Computed values

formula; system; functional; Bader atomic charge Q(O) of the reacting atom in the transition-state structure [e]; Bader atomic charge Q(H) of the reacting atom in the transition-state structure [e]; Bader atomic charge Q(Mg) of the reacting atom in the transition-state structure [e]
hydroxylated (0001) surface of α-Al2O3 with a bridging OH density of 15.3 nm⁻²; "reaction O-H* + O-Mg(C5H5)* → (O)2Mg* + CpH (later ligand exchange; following O-H* + MgCp2 → O-Mg(C5H5)* + CpH; the grafted Mg is bonded to one O and two OH of the surface), 1.37 nm² simulation cell"; r2SCAN+rVV10; -1.61; 0.33; 1.74